Q: What does PBE0-D3(BJ) on r2SCAN+rVV10 geometries give for the reaction P=O + HF → P(F)-OH of one molecule with one P=O bond in BPSG oxide with atomic ratios B/Si = 3/14 and P/Si = 2/14 (simulation cell Si28B6P4O75) (at one 1.45 Å bond picked as typical, with the attacked P bonded to O at 1.45, O at 1.57, O at 1.57 and O at 1.58 Å, and the double bond's O to P at 1.45 Å, the 2nd of 2 such) (remark: barely checked against measurements; the glass is a bond-switching model; probably about 0.2 eV too low, to judge by coupled cluster on molecules)?
A: The ΔE‡ (relative to the separated gas molecule and glass) is 0.47 eV and the barrier height from the molecule's lowest-energy configuration adjacent to the bond is 1.25 eV.

Q: What does LDA on PBEsol geometries give for randomly placed B atoms on Si sites in MoSi2 [I4/mmm] (3.2 per 100 lattice sites, or 5% of the Si sites)?
A: The g(EF), electronic density of states per atom at the Fermi level is 0.13 states/(eV atom).

Q: What does rev-vdW-DF2//r2SCAN+rVV10 give for the etch step (*Ge)2(*GeBr)GeBr → the surface without it + GeBr2(g) (GeBr2 leaving, with its neighbour's Br) on Ge(100)-(2×1) passivated with one Br per dimer atom (two per dimer) (lateral cell area of 1.28 nm²) (remark: not checked against measurements; for the first to leave a perfect terrace)?
A: The reaction energy excluding product desorption is 1.97 eV.

Q: What does r2SCAN give for interfacial S in the Rh(111)/Ti-TiN(111) coincidence interface (Ti-terminated TiN) (substituting for Rh 1.0 Å from the interface plane, one solute atom per 1.00 nm², matched at 16:13 surface cells, rotated by 13.9°, TiN strained by -0.4% and -0.4%) (remark: not checked against measurements; an idealized interface, with no sites tried inside the TiN)?
A: The segregation energy relative to a substitutional site in bulk Rh (negative = favorable segregation) is -0.29 eV.

Task: estimate the r2SCAN+rVV10 result for the (101) facet of polar orthorhombic HfO2 (space group Pca21) (polar axis c, with water at a chemical potential of -1.0 eV from a free molecule's energy at 0 K, lowest termination found, mean of both sides, with H⁺ taken off on the polarization's positive face and H⁺ added on its negative one) (remark: not checked against measurements).
Answer: water coverage 8.2 H2O per nm²

Task: estimate the optB88-vdW//rev-vdW-DF2 result for scission of a ring bond in cyclo[CCHCHCHCH]*, yielding CHCHCHCHC*, on Ru(0001) (remark: not checked against measurements).
Answer: ΔE of reaction with adsorbates at infinite separation -0.84 eV

Q: What does r2SCAN-D4//ωB97X-D3(BJ) give for the gas-phase dissociative ionization e⁻ + GaCl2(Me-amd) → GaCl(Me-amd)⁺ + Cl + 2 e⁻ (Me-amd: N,N'-dimethylacetamidinato) (remark: not checked against measurements)?
A: The 0 K thermochemical threshold energy is 10.60 eV.

Q: What does scalar-relativistic ωB97M-V give for an isolated neutral O–Ni atom pair (lowest-lying state found, measured from the free-atom dissociation limit) (remark: not checked against measurements)?
A: The V(r = 0.4 Å) is 883.3 eV, the V(r = 0.45 Å) is 610.5 eV, the V(r = 0.5 Å) is 427.8 eV, the V(r = 0.6 Å) is 221.2 eV, the V(r = 0.7 Å) is 122.1 eV and the V(r = 0.8 Å) is 70.14 eV.

Task: estimate the ωB97M(2)//PBE0-D3(BJ) result for the gas-phase reaction TaCl2(NH2)3 → TaCl2(NH2)2 + NH2 (remark: not checked against measurements).
Answer: bond dissociation enthalpy (BDE) at 298 K 360.1 kJ mol⁻¹

Q: What does PBE0-D3(BJ) give for the gas-phase reaction BiCl2(NH2) → BiCl2 + NH2?
A: The reactant Bi-N distance to the leaving group is 2.105 angstrom, the total Wiberg-Mayer bond order to the leaving ligand is 0.93, the k_rel (relaxed force constant) of the bond undergoing dissociation is 236 N/m, the Σq_Bader over the atoms of the leaving ligand, reactant state is -0.43 e and the ΔE_elec for dissociation into unrelaxed fragments is 264 kJ mol⁻¹.

Task: estimate the r2SCAN result for an extra C atom in amorphous Ta36Si14N50 (in one cell, at the most stable site, with nearby atoms Si 1.78, Si 1.81, Ta 2.12, Ta 2.12 Å away) (remark: a learned potential made the glass).
Answer: QTAIM charge on C -2.33 e, estimated partial volume per C atom 4.6 Å^3 and largest displacement magnitude among host atoms (on Si) 0.36 angstrom

Q: What does r2SCAN+rVV10 give for adsorbed ClF3 on an isolated S-deficient MoS2 monolayer, one out of every 16 upper-face S atoms being absent (not dissociated, surface concentration 0.72E14 cm-2) (remark: not checked against measurements; at best metastable, as a reacted form is lower in r2SCAN+rVV10)?
A: The adsorption energy (negative if bound) is -0.39 eV.

Q: What does harmonic transition-state theory on optB88-vdW//rev-vdW-DF2 give for the surface reaction OC(O)CFO_ads → OC(O)CO_ads + F_ads on single-crystal Cu(111) (remark: the same calculation in rev-vdW-DF2 missed its lab check on barriers)?
A: The log10 of the forward rate constant in s⁻¹ at 200 °C is 2.3, the log10 of the forward rate constant in s⁻¹ at 300 °C is 4.1, the log10 of the forward rate constant in s⁻¹ at 400 °C is 5.4 and the log10 kb (s⁻¹ per site, unit coverages) at 300 °C is 7.9.

Q: What does LDA give for tetragonal (P42/nmc) HfO2 with Gd on 12.5% of the cation sites and compensating vacancies on 3.12% of the O sites (clamped to the polar phase's (001) plane at +2% biaxial strain, in its own lowest orientation, one quasi-random Hf28Gd4O62 cell) (remark: not checked against measurements; the tetragonal cell is distorted, and is tetragonal only on average)?
A: The short lattice constant of the pseudocubic cell is 5.034 angstrom, the length of the middle pseudocubic axis is 5.124 angstrom and the maximum pseudocubic lattice parameter is 5.302 angstrom.

Task: estimate the transition-state theory on optB88-vdW//r2SCAN+rVV10 result for the reaction Mo(CO)6 → Mo(CO)5* + CO at a full inhibitor layer of butylphosphonic acid (bound by BuPO3H2 + OH* → PC4H10O3* + H2O; 3.4 per nm²) on amorphous SiO2 film surface with an areal OH density of 4.1/nm² (1.45 nm² surface unit cell, gas-phase pressure of 10 Pa) (remark: not checked against measurements; from a constrained structure, not a true saddle; one patch of a glass that a learned potential made; the slab has a lower form; with estimated vibrations).
Answer: base-10 logarithm of the unimolecular rate constant from the adsorbed state in s⁻¹ at 250 °C -10.6

Q: What does r2SCAN+rVV10 give for a lone Ru atom on free-standing graphene with a divacancy edge-decorated by one H per rim atom (4 rim atoms) (in its adsorbed configuration) (remark: this method missed its lab check)?
A: The d⊥ from the sheet mid-plane is 1.43 angstrom.